BLYP predicts that a C dopant on a N site (C<sub>N</sub>) (next to 3 Al and 3 Y) in ordered YSc<sub>0.5</sub>Al<sub>0.5</sub>N<sub>2</sub> (space group R-3m) (1 out of 16) has a total spin magnetic moment of the cell of 0.932 μ_B and a maximum local spin moment of 0.510 μ_B. PBE gives In8AlGaP6As4 (space group P1) (remark: doubtful: the gap is so narrow that the bands may be inverted) a direction-averaged hole mass m<sub>h</sub> (harmonic mean) of 0.057 mₑ. rev-vdW-DF2 gives NiSb<sub>2</sub>Te<sub>4</sub> (space group R-3m) a lattice parameter along the a axis of 4.080 Å, a c-axis lattice parameter of 40.17 Å, a ρ<sub>calc</sub> of 6.990 g/cm^3, a mean nearest-neighbour distance of 2.866 Å and a mean interlayer distance of 13.39 Å. r2SCAN predicts that the (10-10) surface of LuS (space group P63/mmc) (12.5 Å film) has a work function Φ of 3.8 eV. PBE gives GeSi<sub>2</sub>N<sub>4</sub> (010) (space group P2<sub>1</sub>/m) (5.9 Å thin film) an EA of 4.7 eV. PBEsol+D3(BJ) predicts that an ultrathin sheet of Cd<sub>2</sub>HgCl<sub>6</sub> (space group C2/m) (2-layer stack) has an IP of 7.7 eV. PET-OMat-S (machine-learned potential) predicts that CdSiCTe (space group P3m1) has a formation energy per atom of 0.6 eV atom⁻¹. SevenNet-l3i5 (machine-learned potential) gives a neutral Ga interstitial (Ga<sub>i</sub>) in In<sub>3</sub>Ga<sub>2</sub>AlP<sub>6</sub> (space group P3m1) (pure-element reservoirs, 36-atom supercell) a formation enthalpy of 2.3 eV. r²SCAN+D4 gives an ultrathin sheet of Sb<sub>2</sub>Se<sub>2</sub>Te (space group R3m) (number of layers: 1) (remark: doubtful) an EA of 4.1 eV. revPBE gives ordered Si<sub>0.5</sub>Ge<sub>0.25</sub>Sn<sub>0.25</sub> (11-20) (space group R3m) (4.1-Å-thick slab passivated with hydrogen) (remark: doubtful: it includes the strain energy of another functional's geometry) an E<sub>surf</sub> with the bulk solid and H<sub>2</sub> molecules as reference states of 0.219 J/m². r²SCAN+rVV10 gives In<sub>6</sub>SbAs<sub>2</sub>P<sub>3</sub> (space group P31m) a polycrystalline P-wave velocity of 4.372 km/s, a polycrystalline transverse sound velocity of 2.353 km/s and a Θ<sub>D</sub> (elastic) of 258.3 K. HSE06@PBE gives a (001)-oriented surface of neighborite (sodium magnesium trifluoride) (8.0 Å thin film) a calculated smallest valence-to-conduction band gap at the same k-point of 8.008 eV. PBE predicts that a P dopant on an O site (P<sub>O</sub>) (site 5 of 5) in TaNbO<sub>5</sub> (space group Pm) (1 out of 20) has a substitution energy E<sub>sub</sub> of 5.7 eV. r2SCAN predicts that V substituting for Ta in HfTaNbC3 (space group P3m1) (1 in 4) has an electronic density of states near the Fermi level (within about 0.4 eV) of 0.297 states/eV per atom. vdW-DF2 gives the (100) surface of Sc5GaN6 (space group C2/m) (20.3 Å film) a calculated VBM–CBM gap of 0.3 eV. PET-OMAD-S (machine-learned potential) gives CdAlGaTe4 (space group I-4) a Θ<sub>D</sub> (elastic) of 185.1 K. PBEsol gives RuAsN (100) (space group Pmn2<sub>1</sub>) (8.5 Å thin film) an E<sub>surf</sub> of 1.7 J/m². PBE+D3(BJ) predicts that a P dopant on a Se site (P<sub>Se</sub>) (site 1 of 4) in NbW<sub>2</sub>MoSe<sub>8</sub> (space group Pmm2) (1 out of 16) has a substitution energy E<sub>sub</sub> of 1.2 eV. PET-MAD-S 1.6+D3(BJ) (machine-learned potential) predicts that ordered InSe<sub>0.25</sub>S<sub>0.75</sub> (space group Pm) has a compression modulus of 34 GPa. WC gives the (11-20) surface of Ti2CN (space group R-3m) (4.5 Å film) a calculated VBM–CBM gap of 0.0 eV. PBEsol+D3(BJ) gives neutral F at an interstitial site (F<sub>i</sub>) in BeCdSeS (space group Pmm2) (pure-element reservoirs, 32-atom supercell) (remark: doubtful: it includes the strain energy of another functional's geometry) a formation enthalpy of -2.0 eV. WC predicts that AlBSb<sub>2</sub> (11-20) (space group R3m) (8.0 Å thin film) (remark: doubtful: it includes the strain energy of another functional's geometry) has an E<sub>surf</sub> of 0.5 J/m². LDA gives ordered W<sub>0.5</sub>Mo<sub>0.5</sub>Si<sub>2</sub> (110) (space group Cmme) (3.9 Å thin film) a calculated VBM–CBM gap of 0.0 eV. optB88-vdW gives L12 LaPd<sub>3</sub> (111) (4.8 Å thin film) an E<sub>surf</sub> of 1.2 J/m².